Al₂Au in Fm3̄m, freestanding 0.85 nm (110) film, 4-layer slab at 300 K, current in the [11̄0] direction by DFT-r2SCAN (remark: not checked against measurements) -> ballistic conductance per width G/W at -0.2 eV relative to the Fermi level 8.68 G₀/nm, ballistic conductance per width G/W at -0.1 eV relative to the Fermi level 7.28 G₀/nm, ballistic conductance per width G/W at +0.1 eV relative to the Fermi level 7.69 G₀/nm, ballistic conductance per width G/W at +0.2 eV relative to the Fermi level 7.53 G₀/nm
OsSi in Pm-3m, free-standing 0.42 nm thick (110) film, 2 atomic layers, 300 K, current along [001] by PBEsol on rescaled r²SCAN geometries (remark: not checked against measurements) -> ballistic conductance per width G/W at -0.2 eV relative to the Fermi level 6.07 G₀/nm, ballistic conductance per width G/W at -0.1 eV relative to the Fermi level 5.48 G₀/nm, ballistic conductance per width G/W at +0.1 eV relative to the Fermi level 6.00 G₀/nm, ballistic conductance per width G/W at +0.2 eV relative to the Fermi level 6.24 G₀/nm